Task: estimate the r2SCAN+rVV10 result for bismuth(III) fluoride (space group P-3m1, no. 164).
Answer: magnetization M 0.00 μ_B/atom

Task: estimate the r2SCAN result for Sr2AgPI2 (space group P63/mmc, no. 194).
Answer: magnetization M 0.00 μ_B/atom

Task: estimate the r2SCAN result for Cs2LiVO4 (space group Cmc21, no. 36).
Answer: magnetization M 0.00 μ_B/atom

Q: What does r2SCAN give for silver vanadium trioxide (space group R3c, no. 161)?
A: The magnetization M is 0.00 μ_B/atom.